DFT results

compound, system, theory, remark, result
amorphous zirconium aluminum oxide (Zr0.94Al0.06O1.97), -, r²SCAN+rVV10, a learned potential made the glass; this method failed its lab check; its conductivities tend to be low, Allen–Feldman thermal conductivity κ_AF at 300 K 1.06 W/(m·K); D_th at 300 K 0.419 mm²/s
"a-S-Si-Ge (33 at.% Si and 32 at.% Ge, balance S)", -, r²SCAN+rVV10, a learned potential made the glass, electronic dielectric constant 9.65; ε_static 13.0
amorphous Si40Se52Te8, -, r²SCAN+rVV10, a learned potential made the glass, mean Z*_Se -1.23 e; mean Z*_Si 1.76 e; mean Z*_Te -0.81 e
"a-Te-Ge-Sb (29 at.% Ge and 20 at.% Sb, balance Te)", -, r²SCAN+rVV10, a learned potential made the glass; this method failed its lab check; its conductivities tend to be low, harmonic (Allen-Feldman) thermal conductivity at 100 K 0.145 W/(m·K); harmonic (Allen-Feldman) thermal conductivity at 150 K 0.151 W/(m·K); harmonic (Allen-Feldman) thermal conductivity at 200 K 0.153 W/(m·K); harmonic (Allen-Feldman) thermal conductivity at 250 K 0.154 W/(m·K); harmonic (Allen-Feldman) thermal conductivity at 400 K 0.155 W/(m·K); harmonic (Allen-Feldman) thermal conductivity at 500 K 0.156 W/(m·K)
"amorphous indium tungsten magnesium oxide (W/(In+W+Mg) = 0.16, Mg/(In+W+Mg) = 0.13)", -, r²SCAN+rVV10, a learned potential made the glass, mean Z*_In 3.33 e; mean Z*_Mg 2.19 e; mean Z*_O -2.14 e; mean Z*_W 5.69 e
"amorphous zinc tin magnesium oxide (Sn/(Zn+Sn+Mg) = 0.24, Mg/(Zn+Sn+Mg) = 0.18)", -, r²SCAN+rVV10, a learned potential made the glass, mean Z*_Mg 2.07 e; mean Z*_O -2.04 e; mean Z*_Sn 3.86 e; mean Z*_Zn 2.10 e
"amorphous lanthanum silicon aluminum oxide (Si/(La+Si+Al) = 0.24, Al/(La+Si+Al) = 0.2)", -, r²SCAN, a learned potential made the glass, ΔE_f -3.425 eV per atom
a-Zr2Al2O7, "platinum replacing aluminum (PtAl), site average", HSE06, this method missed its lab check; a learned potential made the glass, "-1 → 0 charge transition level above the valence band top, atoms fixed in the relaxed structure of charge state -1 0.72 eV; unrelaxed charge transition level, energy below E_CBM, -1 → 0 in the -1 geometry 4.55 eV; -2 → -1 charge transition level above the valence band top, atoms fixed in the relaxed structure of charge state -2 2.02 eV; unrelaxed charge transition level, energy below E_CBM, -2 → -1 in the -2 geometry 3.25 eV; -2 → -3 charge transition level above the valence band top, atoms fixed in the relaxed structure of charge state -2 5.16 eV; unrelaxed charge transition level, energy below E_CBM, -2 → -3 in the -2 geometry 0.11 eV"